Simulation summary

| formula | space group | theory | result |
|---|---|---|---|
| MgFe2Cr3O8 | No. 8 | r2SCAN+U | nearest neighbours (Mg–O) 1.97 Å; nearest neighbours (Fe–O) 1.99 Å; nearest neighbours (Cr–O) 2.00 Å |
| NdPt2B | P6222 | DFT (r2SCAN) | nearest neighbours (Pt–B) 2.11 Å; nearest neighbours (Nd–B) 3.03 Å |
| TlMnPuS3 | No. 11 | r2SCAN+rVV10 | nearest neighbours (Mn–S) 2.36 Å; nearest neighbours (Pu–S) 2.75 Å; nearest neighbours (Tl–S) 3.13 Å |
| LaNi2Cu | No. 166 | DFT (r2SCAN) | nearest neighbours (Ni–Cu) 2.42 Å; nearest neighbours (La–Ni) 2.66 Å |
| Ta2RuPtSn2 | I-42d | DFT (r2SCAN) | nearest neighbours (Ta–Ru) 2.66 Å; nearest neighbours (Ru–Sn) 2.67 Å; nearest neighbours (Pt–Sn) 2.70 Å |
| Ru5Si3 | No. 193 | DFT (r2SCAN) | nearest neighbours (Ru–Si) 2.38 Å |
| ThI2Cl2 | No. 12 | r2SCAN+rVV10 | nearest neighbours (Th–Cl) 2.78 Å; nearest neighbours (Th–I) 2.95 Å |
| FeCoP2 | Pmn21 | DFT (r2SCAN) | nearest neighbours (Co–P) 2.18 Å; nearest neighbours (Fe–P) 2.20 Å |
| LaNiIn3 | No. 62 | DFT (r2SCAN) | nearest neighbours (Ni–In) 2.59 Å; nearest neighbours (La–In) 3.29 Å |
| double perovskite Sr2FeIrO6 | No. 14 | r2SCAN+U | nearest neighbours (Ir–O) 1.96 Å; nearest neighbours (Fe–O) 2.00 Å; nearest neighbours (Sr–O) 2.56 Å |
| CsRbSrF4 | No. 107 | DFT (r2SCAN) | nearest neighbours (Sr–F) 2.36 Å; nearest neighbours (Rb–F) 2.75 Å; nearest neighbours (Cs–F) 2.76 Å |
| Na5Fe3F14 | No. 128 | r2SCAN+U | nearest neighbours (Fe–F) 1.91 Å; nearest neighbours (Na–F) 2.26 Å |
| Ba5SrAg4 | No. 12 | DFT (r2SCAN) | nearest neighbours (Sr–Ag) 3.42 Å; nearest neighbours (Ba–Ag) 3.43 Å |
| Ba4AgAuI2 | No. 10 | r2SCAN+rVV10 | nearest neighbours (Ba–Au) 3.25 Å; nearest neighbours (Ba–Ag) 3.30 Å; nearest neighbours (Ba–I) 3.67 Å |
| BaPd2Al5 | Immm | DFT (r2SCAN) | nearest neighbours (Pd–Al) 2.38 Å; nearest neighbours (Ba–Pd) 3.47 Å |
| Rb2Sc2PaS6 | C2/m | r2SCAN+rVV10 | nearest neighbours (Sc–S) 2.61 Å; nearest neighbours (Pa–S) 2.72 Å; nearest neighbours (Rb–S) 3.27 Å |
| CsKRhF6 | P312 | DFT (r2SCAN) | nearest neighbours (Rh–F) 1.92 Å; nearest neighbours (K–F) 2.62 Å; nearest neighbours (Cs–F) 3.01 Å |
| Sr2PtIn2 | No. 12 | DFT (r2SCAN) | nearest neighbours (Pt–In) 2.73 Å; nearest neighbours (Sr–Pt) 3.29 Å |
| La6AgIn3 | No. 11 | DFT (r2SCAN) | nearest neighbours (La–La) 3.13 Å; nearest neighbours (La–Ag) 3.23 Å; nearest neighbours (La–In) 3.28 Å |
| TiMoAs2 | No. 164 | DFT (r2SCAN) | nearest neighbours (Mo–As) 2.57 Å; nearest neighbours (Ti–As) 2.57 Å |
| Zr2CoCu | No. 123 | DFT (r2SCAN) | nearest neighbours (Zr–Co) 2.79 Å; nearest neighbours (Zr–Cu) 2.82 Å |
| YRhCuSi2 | No. 119 | DFT (r2SCAN) | nearest neighbours (Si–Si) 2.37 Å; nearest neighbours (Cu–Si) 2.39 Å; nearest neighbours (Rh–Si) 2.39 Å; nearest neighbours (Y–Si) 3.08 Å |
| CaPdAl2 | No. 62 | DFT (r2SCAN) | nearest neighbours (Pd–Al) 2.54 Å; nearest neighbours (Ca–Pd) 2.91 Å |
| LaMnInSe3 | No. 11 | r2SCAN+rVV10 | nearest neighbours (Mn–Se) 2.49 Å; nearest neighbours (La–Se) 3.01 Å; nearest neighbours (In–Se) 3.05 Å |
| La4AuSeS2 | No. 10 | r2SCAN+rVV10 | nearest neighbours (La–S) 2.94 Å; nearest neighbours (La–Au) 3.04 Å; nearest neighbours (La–Se) 3.05 Å |
| Sr8Mg | No. 139 | DFT (r2SCAN) | nearest neighbours (Sr–Mg) 3.84 Å; nearest neighbours (Sr–Sr) 4.04 Å |
| Rb2Np3O8(TeO3)2 | No. 2 | r2SCAN+U | nearest neighbours (Np–O) 1.78 Å; nearest neighbours (Te–O) 1.87 Å; nearest neighbours (Rb–O) 2.88 Å |
| Sr5Al2Si2N8 | No. 60 | DFT (r2SCAN) | nearest neighbours (Si–N) 1.70 Å; nearest neighbours (Al–N) 1.89 Å; nearest neighbours (Sr–N) 2.52 Å |
| YTa2Co9 | No. 166 | DFT (r2SCAN) | nearest neighbours (Co–Co) 2.37 Å; nearest neighbours (Y–Co) 2.78 Å; nearest neighbours (Ta–Co) 2.79 Å |
| Rb2CuRhF6 | Fm-3m | DFT (r2SCAN) | nearest neighbours (Rh–F) 2.04 Å; nearest neighbours (Cu–F) 2.11 Å; nearest neighbours (Rb–F) 2.94 Å |
| NaSrB12 | No. 225 | DFT (r2SCAN) | nearest neighbours (B–B) 1.67 Å; nearest neighbours (Na–B) 3.06 Å; nearest neighbours (Sr–B) 3.06 Å |
| Fr3TlAs | No. 63 | r2SCAN+rVV10 | nearest neighbours (Tl–As) 2.78 Å; nearest neighbours (Fr–As) 3.68 Å |